Simulation summary

crystal, case, theory, remark, result
reaction [WO(O2)(OH)2(H2O)2] ⇌ [WO2(O2)(OH)]⁻ + 2 H2O + H⁺ in aqueous solution, "ligand, in any protonation state: peroxide", ωB97M-V/SMD//B3LYP-D4 with no outer waters and a literature proton hydration energy, this method missed its lab check; the method's mean absolute error on like measurements is 4.1 log units, pKa value at 25 °C -2.5; ΔrG⦵(25 °C) -14.3 kJ mol⁻¹
proton dissociation step [Pt(NH3)2(H2O)2]^2+ <=> [Pt(NH3)2(OH)(H2O)]^+ + H^+ in water, -, r²SCAN-D4/SMD//B3LYP-D4 with no outer waters and a literature proton hydration energy, the same calculation in ωB97M-V/SMD missed its lab check; the method's mean absolute error on like measurements is 4.0 log units, pKa value at 25 °C 1.8
C2HO4⁻ = C2O4²⁻ + H⁺ in water, "ligand, in any protonation state: oxalate", ωB97M-V/C-PCM//B3LYP-D4 with no outer waters and a literature proton hydration energy, the same calculation in ωB97M-V/SMD missed its lab check, pKa value at 25 °C 12.3
ionization of [Si(H3SiO4)2(OH)2] in water to its conjugate base [Si(H2SiO4)(H3SiO4)(OH)2]⁻ and H⁺, "ligand, in any protonation state: silicate", DLPNO-CCSD(T)/CBS//B3LYP-D4 plus ωB97M-V/SMD solvation with no outer waters and a literature proton hydration energy, the same calculation in ωB97M-V/SMD missed its lab check; the method's mean absolute error on like measurements is 4.4 log units, pKa value at 25 °C 8.5
acid ionization of [CdCl2(H2O)4] to [CdCl2(OH)(H2O)2]⁻ and H⁺ with loss of H2O in aqueous solution, -, LC-ωPBE-D3(BJ)/SMD//B3LYP-D4 with no outer waters and a literature proton hydration energy, the same calculation in ωB97M-V/SMD missed its lab check; the method's mean absolute error on like measurements is 4.1 log units, pKa value at 25 °C 11.6
ionization of [AsO(OH)3] in water to its conjugate base [AsO2(OH)2]⁻ and H⁺, -, ωB97M-V/SMD//B3LYP-D4 with 12 explicit outer waters plus a DLPNO-CCSD(T) correction found without them, the same calculation in ωB97M-V/SMD missed its lab check; the method's mean absolute error on like measurements is 1.9 log units, pKa value at 25 °C 3.8
ionization of [Cu(OH)(H2O)] in water to its conjugate base [Cu(OH)2]⁻ and H⁺, -, ωB97M-V/SMD//B3LYP-D4 with 12 explicit outer waters, this method missed its lab check; the method's mean absolute error on like measurements is 1.6 log units, pKa value at 25 °C 10.5; ΔrG⦵(25 °C) 60.0 kJ mol⁻¹
reaction [VO2Cl2]⁻ + H2O ⇌ [VO2Cl2(OH)]²⁻ + H⁺ in aqueous solution, -, ωB97M-V/SMD//B3LYP-D4 with 12 explicit outer waters plus a DLPNO-CCSD(T) correction found without them, the same calculation in ωB97M-V/SMD missed its lab check; the method's mean absolute error on like measurements is 1.9 log units; a large T1 diagnostic, pKa value at 25 °C 7.5
acid dissociation [CoF3(H2O)3]⁻ ⇌ [CoF3(OH)(H2O)2]²⁻ + H⁺ in aqueous solution, -, r²SCAN-D4/SMD//B3LYP-D4 with 12 explicit outer waters, the same calculation in ωB97M-V/SMD missed its lab check; the method's mean absolute error on like measurements is 2.6 log units, pKa value at 25 °C 14.3
the aqueous equilibrium [Al(C6H6O7)(H2O)3]⁺ ⇌ [Al(C6H5O7)(H2O)3] + H⁺, "ligand, in any protonation state: citrate", PBE0-D3(BJ)/SMD//B3LYP-D4 with no outer waters and a literature proton hydration energy, the same calculation in ωB97M-V/SMD missed its lab check; the method's mean absolute error on like measurements is 4.1 log units, pKa value at 25 °C 0.3
loss of one H⁺ and 2 H2O from [Sr(NH3)(H2O)8]²⁺ to give [Sr(NH3)(OH)(H2O)5]⁺ in aqueous solution, -, LC-ωPBE-D3(BJ)/SMD//B3LYP-D4 with no outer waters and a literature proton hydration energy, the same calculation in ωB97M-V/SMD missed its lab check; the method's mean absolute error on like measurements is 4.1 log units, pKa value at 25 °C 15.2
the aqueous equilibrium [VO(C2H5NO2)(OH)2(H2O)2]⁺ ⇌ [VO2(C2H4NO2)(H2O)] + 2 H2O + H⁺, "ligand, in any protonation state: glycinate", PBE0-D3(BJ)/SMD//B3LYP-D4 with 12 explicit outer waters, the same calculation in ωB97M-V/SMD missed its lab check; the method's mean absolute error on like measurements is 2.2 log units, pKa value at 25 °C -3.1
acid dissociation [CrO3(OH)]⁻ ⇌ [CrO4]²⁻ + H⁺ in aqueous solution, -, ωB97M-V/C-PCM//B3LYP-D4 with no outer waters and a literature proton hydration energy, the same calculation in ωB97M-V/SMD missed its lab check, pKa value at 25 °C 16.2
C4H5NO2(aq) ⇌ H⁺(aq) + C4H4NO2⁻(aq), "ligand, in any protonation state: succinimidate", PBE0-D3(BJ)/SMD//B3LYP-D4 with no outer waters and a literature proton hydration energy, the same calculation in ωB97M-V/SMD missed its lab check; the method's mean absolute error on like measurements is 3.8 log units, pKa value at 25 °C 13.7
acid ionization of [Ru(C2H7NO)(H2O)4]³⁺ in water to H⁺ and the conjugate base [Ru(C2H6NO)(H2O)4]²⁺, "ligand, in any protonation state: ethanolamine", ωB97M-V/C-PCM//B3LYP-D4 with no outer waters and a literature proton hydration energy, the same calculation in ωB97M-V/SMD missed its lab check, pKa value at 25 °C -14.3
the aqueous equilibrium [MoO2(H2PO4)(OH)(H2O)2] ⇌ [MoO2(HPO4)(OH)(H2O)2]⁻ + H⁺, "ligand, in any protonation state: phosphate", PBE0-D3(BJ)/SMD//B3LYP-D4 with 12 explicit outer waters, the same calculation in ωB97M-V/SMD missed its lab check; the method's mean absolute error on like measurements is 2.2 log units, pKa value at 25 °C -0.6
ionization of [Fe(C2H6O7P2)(OH)(H2O)3] in water to its conjugate base [Fe(C2H5O7P2)(OH)(H2O)3]⁻ and H⁺, "ligand, in any protonation state: 1-hydroxyethane-1,1-diphosphonate", ωB97M-V/SMD//B3LYP-D4 with no outer waters and a literature proton hydration energy, this method missed its lab check; the method's mean absolute error on like measurements is 4.1 log units, pKa value at 25 °C 0.9; ΔrG⦵(25 °C) 5.1 kJ mol⁻¹
solution-phase equilibrium [VO2(C2H4O2)(H2O)3]⁺ ⇄ [VO(C2H3O2)(OH)2(H2O)] + H⁺ + H2O (solvent: water), "ligand, in any protonation state: acetate", r²SCAN-D4/SMD//B3LYP-D4 with 12 explicit outer waters, the same calculation in ωB97M-V/SMD missed its lab check; the method's mean absolute error on like measurements is 2.6 log units, pKa value at 25 °C 0.0
ionization of [WOF3(OH)(H2O)] in water to its conjugate base [WO2F3(H2O)]⁻ and H⁺, -, ωB97M-V/SMD//B3LYP-D4 with 12 explicit outer waters, this method missed its lab check; the method's mean absolute error on like measurements is 1.6 log units, pKa value at 25 °C -0.7; ΔrG⦵(25 °C) -4.0 kJ mol⁻¹
aqueous equilibrium [FeCl3(H2O)2]⁻ ⇌ [FeCl3(OH)]²⁻ + H2O + H⁺, -, PBE0-D3(BJ)/SMD//B3LYP-D4 with no outer waters and a literature proton hydration energy, the same calculation in ωB97M-V/SMD missed its lab check; the method's mean absolute error on like measurements is 4.1 log units, pKa value at 25 °C 11.9
reaction [Mn(H2PO4)(H2O)5]⁺(aq) ⇌ [Mn(HPO4)(H2O)5](aq) + H⁺(aq), "ligand, in any protonation state: phosphate", ωB97M-V/SMD//B3LYP-D4 with no outer waters and a literature proton hydration energy, this method missed its lab check; the method's mean absolute error on like measurements is 4.1 log units, pKa value at 25 °C 4.6; ΔrG⦵(25 °C) 26.3 kJ mol⁻¹
uptake of one H2O molecule by [Ge(C4H4O6)(OH)2(H2O)](aq) yielding [Ge(C4H4O6)(OH)3(H2O)]⁻(aq) plus H⁺(aq), "ligand, in any protonation state: L-tartrate", ωB97M-V/SMD//B3LYP-D4 with no outer waters and a literature proton hydration energy, this method missed its lab check; the method's mean absolute error on like measurements is 4.1 log units, pKa value at 25 °C 0.6; ΔrG⦵(25 °C) 3.5 kJ mol⁻¹
acid ionization of [Fe(C2H3N3)(H2O)5]³⁺ in water to H⁺ and the conjugate base [Fe(C2H3N3)(OH)(H2O)4]²⁺, "ligand, in any protonation state: 1,2,4-triazole", ωB97M-V/SMD//B3LYP-D4 with 12 explicit outer waters, this method missed its lab check; the method's mean absolute error on like measurements is 1.6 log units, pKa value at 25 °C 1.2; ΔrG⦵(25 °C) 7.0 kJ mol⁻¹
the aqueous equilibrium [BF(OH)3]⁻ ⇌ [BOF(OH)2]²⁻ + H⁺, -, ωB97M-V/SMD//B3LYP-D4 with 12 explicit outer waters, this method missed its lab check; the method's mean absolute error on like measurements is 1.6 log units, pKa value at 25 °C 17.4; ΔrG⦵(25 °C) 99.5 kJ mol⁻¹